DFT results

When Ta4IrAg3 (space group Pmmm, orthorhombic) is calculated with GGA-PBEsol, the Debye characteristic temperature from elastic data is 287.9 K.
When MgZr4N5 (space group Immm) is calculated with r²SCAN, the Debye characteristic temperature from elastic data is 734.1 K.
When Au3Cu7 (space group C2/m, monoclinic) is calculated with r²SCAN, the Debye characteristic temperature from elastic data is 265.5 K.
We ran vdW-DF2 on KAgH3 (space group I4/mmm) and found that its Debye characteristic temperature from elastic data is 246.9 K.
We ran GGA-PBEsol on MgBeGe2P4 (space group I-4, tetragonal) and found that its Debye characteristic temperature from elastic data is 447.8 K.
We ran r²SCAN on V4Ni (space group Fmmm, orthorhombic) (at 12 GPa) and found that its Debye characteristic temperature from elastic data is 416.5 K.
We ran GGA-PBEsol on Hg2Zn5S7 (space group I-4m2, tetragonal) and found that its Debye characteristic temperature from elastic data is 271.8 K.
We ran GGA-PBEsol on Ba2OPo (space group P4/nmm, tetragonal) and found that its Debye characteristic temperature from elastic data is 168.7 K.
We ran PET-OMat-S (machine-learned potential) on Ga3Al2As4Sb (space group Cm) and found that its Debye characteristic temperature from elastic data is 319.8 K.
We ran GGA-PBEsol on CaMg5As4 (space group P-3m1, trigonal) and found that its Debye characteristic temperature from elastic data is 351.8 K.
We ran HSEsol on TaMoC2 (space group P-6m2, hexagonal) and found that its Debye characteristic temperature from elastic data is 637.4 K.
When LaAuAl (space group P-6m2, hexagonal) is calculated with optB88-vdW, the Debye characteristic temperature from elastic data is 216.4 K.
When LuGeSi (space group Cmcm, orthorhombic) (on the lattice of YGeSi) is calculated with GGA-PBEsol, the Debye characteristic temperature from elastic data is 306.7 K.
When MgSn4N5 (space group Immm, orthorhombic) is calculated with r²SCAN, the Debye characteristic temperature from elastic data is 426.2 K.
We ran PET-OMAD-S (machine-learned potential) on Ge4Si7C (space group Pm, monoclinic) and found that its Debye characteristic temperature from elastic data is 461.2 K.
We ran PET-MAD-S 1.6 (machine-learned potential) on Hf2MoSiC4 (space group P3m1, trigonal) (P3m1 order with 30% unlike pairs) and found that its Debye characteristic temperature from elastic data is 413.9 K.
When Y2S3 (space group P2_1/m, monoclinic) is calculated with SOGGA, the Debye characteristic temperature from elastic data is 319.6 K.
We ran GGA-PBEsol on TaHf2Cr4Mo (space group Pmmm) and found that its Debye characteristic temperature from elastic data is 289.9 K.
When Al2B2P3N (space group P3m1, trigonal) is calculated with GGA-PBEsol, the Debye characteristic temperature from elastic data is 779.9 K.
When HfPbO4 (space group Cmmm, orthorhombic) is calculated with GGA-PBEsol, the Debye characteristic temperature from elastic data is 394.9 K.
When Pd5Sn (space group Pmmn, orthorhombic) (on the lattice of Pd5Al) is calculated with GGA-PBEsol, the Debye characteristic temperature from elastic data is 325.8 K.
When TiIrSi (space group Pnma, orthorhombic) is calculated with GGA-PBEsol, the Debye characteristic temperature from elastic data is 447.2 K.
We ran GGA-PBEsol on Na2AlF5 (space group Immm, orthorhombic) and found that its Debye characteristic temperature from elastic data is 473.3 K.
When Pd3Pt3Ge8 (space group Pm, monoclinic) (Pm order with 75% unlike pairs) is calculated with PET-OMat-S (machine-learned potential), the Debye characteristic temperature from elastic data is 217.0 K.
When Ga2SbP (space group Pmc2_1, orthorhombic) is calculated with PET-OMAD-S+D3(BJ) (machine-learned potential), the Debye characteristic temperature from elastic data is 302.7 K.
We ran LDA on NaCuHgSiS4 (space group I-4, tetragonal) and found that its Debye characteristic temperature from elastic data is 231.8 K.
When BaPdLiGa (space group R3m, rhombohedral) is calculated with r²SCAN, the Debye characteristic temperature from elastic data is 176.3 K.
We ran GGA-PBEsol on Hf2NiSi2 (space group C2/m, monoclinic) and found that its Debye characteristic temperature from elastic data is 396.1 K.
When PbCu2O3 (space group Cmmm) is calculated with GGA-PBEsol, the Debye characteristic temperature from elastic data is 311.9 K.
We ran r²SCAN on inverse Heusler Fe2CoSi (space group F-43m, cubic) and found that its Debye characteristic temperature from elastic data is 574.2 K.
When MgAgCd2Te4 (space group Ama2, orthorhombic) is calculated with r²SCAN, the Debye characteristic temperature from elastic data is 136.5 K.
We ran WC on Sr2MgTe3 (space group P-3m1, trigonal) and found that its Debye characteristic temperature from elastic data is 224.1 K.